Computed values

crystal  space group  case  theory  result
C4H10N2S4  P21/c  +4.5% shear strain between [010] and [001]  DD-RSH-CAM  calculated smallest valence-to-conduction band gap at the same k-point 2.794 eV
BaPbHgO2Br2  Cm  -  DFT (PBEsol)  formation enthalpy -1.5 eV/atom
TiVWCo9  R3m  -1.2% biaxial strain in the (11-20) plane  r2SCAN meta-GGA  strain along the (11-20) plane normal 0.881 %
Al4N2PAs  Cm  -  DFT (PBEsol)  density of electronic states g(E) within roughly 0.2 eV on either side of the Fermi level 0.090 states/eV per atom